SrPdAuGa<sub>2</sub> in I-4m2 was studied in r2SCAN, where its spectral width of the hyperbolic regime equals 0.00 eV and its mean interband ε″ (800–2500 nm) equals 35.
Y2Ni2In3 in C2/m was studied in r2SCAN, where its spectral width of the hyperbolic regime equals 0.00 eV and its mean interband ε″ (800–2500 nm) equals 35.
Within r2SCAN, CaScAu4 in P4/mmm is found to have a Ca 3d partial density of states at the Fermi level per eV per Ca atom of 0.46, a Sc 3d partial density of states at the Fermi level per eV per Sc atom of 0.88 and an Au 5d partial density of states at the Fermi level per eV per Au atom of 0.038.
Within r2SCAN+rVV10, Ga<sub>2</sub>SnI<sub>6</sub> in R3 is found to have an effective mass of electrons of 0.98 m0.
Within r2SCAN, TiCu<sub>2</sub>Au<sub>3</sub> in P4/mmm is found to have a Ti-site μ<sub>spin</sub> magnitude (incl. SOC) of 0.70 μ_B and a net μ<sub>spin</sub> (SOC) of 0.89 μB per formula unit.
V<sub>2</sub>W<sub>2</sub>Al in C2/m was studied in r2SCAN, where its vanadium 3d occupation number per atom equals 3.9, its centre of gravity of the occupied V 3d states with respect to the Fermi energy equals -1.48 eV, its tungsten 5d occupation number per atom equals 5.0, its centre of gravity of the occupied W 5d states with respect to the Fermi energy equals -2.70 eV, its aluminum 3p occupation number per atom equals 2.5 and its centre of gravity of the occupied Al 3p states with respect to the Fermi energy equals -3.31 eV.
Within r2SCAN+rVV10, K<sub>2</sub>InP<sub>2</sub>S<sub>7</sub> in C2/m is found to have an In quadrupolar coupling constant C<sub>Q</sub> (absolute value) of 127 MHz and a frequency of the uppermost In NQR line of 20.9 MHz.
Within HSE06, Ca<sub>5</sub>Sb<sub>3</sub>O in I4/mcm is found to have a theoretical VBM–CBM gap of 0.00 eV.
Within r2SCAN+rVV10, RbK3Zn4Cl12 in R32 is found to have an E above hull of 123 meV/atom, an energy of cohesion of 2.99 eV per atom and a volumetric mass density of 2.14 g/cm³.
Au3InGaSn in P21/m was studied in r2SCAN, where its real part of the dielectric constant at a wavelength of 633 nm equals -28 and its Im(ε) at 633 nm equals 23.
Within r2SCAN, RhGaGe in Ima2 (remark: metallic, and in good metals electrons carry most of the heat) is found to have a bulk modulus divided by modulus of rigidity of 2.65, a longitudinal speed of sound of 5.03 km/s, a transverse acoustic velocity of 2.52 km/s, an average sound velocity of 2.82 km/s, a Debye temperature (Θ<sub>D</sub>) of 336 K and a minimum lattice thermal conductivity κ<sub>min</sub> of 0.90 W/(m K).
Pd<sub>3</sub>PtCu<sub>4</sub> in P4/mmm was studied in r2SCAN, where its average Bader charge of Pd equals -0.25 e, its average Bader charge of Pt equals -0.42 e and its average Bader charge of Cu equals 0.30 e.
Within r2SCAN+U, Mn<sub>2</sub>Ti<sub>3</sub>Sb(PO<sub>4</sub>)<sub>6</sub> in R3 is found to have an E above hull of 46 meV/atom, a volumetric mass density of 3.46 g/cm³ and a formation energy E<sub>f</sub> calculated with spin–orbit coupling (SOC) of -2.596 eV per atom.
Within r2SCAN, OsSi<sub>4</sub>As<sub>4</sub> in P1 is found to have an average Bader volume per Os atom of 21.3 Å3, an average Bader volume per Si atom of 13.0 Å3 and an average Bader volume per As atom of 24.1 Å3.
Ti<sub>2</sub>PSe in R3m was studied in r2SCAN, where its titanium 3d occupation number per atom equals 3.0, its centre of gravity of the occupied Ti 3d states with respect to the Fermi energy equals -2.77 eV, its phosphorus 3p occupation number per atom equals 3.8, its centre of gravity of the occupied P 3p states with respect to the Fermi energy equals -4.48 eV, its selenium 4p occupation number per atom equals 4.6 and its centre of gravity of the occupied Se 4p states with respect to the Fermi energy equals -4.90 eV.
Ag<sub>2</sub>Te<sub>3</sub> in Immm was studied in r2SCAN+rVV10, where its volume per atom equals 28.2 Å³/atom.
Within r2SCAN+rVV10 shifted to the HSE06 gap, CH2N4 in P1 is found to have a static index of refraction (electronic only) of 1.67, a high-frequency dielectric constant ε<sub>∞</sub> of 2.78, an optical constant n at 589 nm of 1.69, a birefringence in the long-wavelength limit of 0.361, a refractive-index anisotropy at 589 nm of 0.377 and an Abbe's number of 48.
CuFeAtO6 in P42nm was studied in r2SCAN+U, where its Cu-site μ<sub>spin</sub> magnitude (incl. SOC) equals 0.92 μ_B and its Fe-site μ<sub>spin</sub> magnitude (incl. SOC) equals 3.88 μ_B.
CaLaCu<sub>2</sub> in P2<sub>1</sub>/m was studied in r2SCAN, where its average Bader charge of Ca equals 1.31 e, its average Bader charge of La equals 1.11 e and its average Bader charge of Cu equals -1.21 e.
LaSc<sub>2</sub>Zn in P4/mmm was studied in r2SCAN, where its modulus of rigidity (G) equals 37.6 GPa, its Young's modulus (Y) equals 90.3 GPa, its Poisson ratio equals 0.20, its volumetric mass density equals 5.01 g/cm³, its inverse volume compressibility equals 50.2 GPa and its universal anisotropy equals 0.34.
Within r2SCAN+rVV10, Na<sub>3</sub>I<sub>2</sub>Cl in Immm is found to have a nearest-neighbour bond length d(Na–Cl) of 2.86 Å and a nearest-neighbour bond length d(Na–I) of 3.09 Å.
Within r2SCAN, Zr<sub>4</sub>BiSbAs<sub>2</sub> in P-6m2 is found to have an average Bader charge of Zr of 1.53 e, an average Bader charge of Bi of -1.21 e, an average Bader charge of Sb of -1.32 e and an average Bader charge of As of -1.80 e.
Within r2SCAN, La<sub>2</sub>RuIrB<sub>2</sub>N<sub>2</sub> in P-4m2 is found to have a ΔE<sub>f</sub> of -1.13 eV per atom.
Y<sub>2</sub>Ge<sub>9</sub> in Pmmn was studied in r2SCAN, where its average Bader volume per Y atom equals 16.3 Å3 and its average Bader volume per Ge atom equals 21.7 Å3.